Computed values

β-Si3N4(0001) terminated with 6.0 NH2 and 6.0 NH groups per nm², reaction N-H* + SiH2Me2 → N-SiHMe2* + H2 (first ligand exchange), in-plane supercell area of 1.50 nm² by r2SCAN+rVV10 -> pre-reaction HOMO level of the slab relative to E_vac -4.24 eV, E_LUMO of the slab vs. vacuum (before the step) -0.54 eV, out-of-plane dipole moment change per cell from the starting surface to the transition state (outward positive) -0.47 e Å
Pt grown on Pt(111) by thermal MeCpPtMe3/(CH3)2NNH2 ALD, doses: 10 Pa for 2 s then 100 Pa for 10 s, with 5 s purges by a mean-field microkinetic model on rev-vdW-DF2 (worse than guessing on published processes) (remark: this model missed its lab check; the model has no sink for the precursor's carbon, so any that stays limits growth; no growth of Pt, with solid C favoured; that may be false, as this functional puts deposition too far uphill) -> net growth per cycle of platinum at a deposition temperature of 100 °C 0.00 atoms/nm², net growth per cycle of platinum at a deposition temperature of 200 °C 0.00 atoms/nm², net growth per cycle of platinum at a deposition temperature of 300 °C 0.00 atoms/nm², net growth per cycle of platinum at a deposition temperature of 400 °C 0.00 atoms/nm²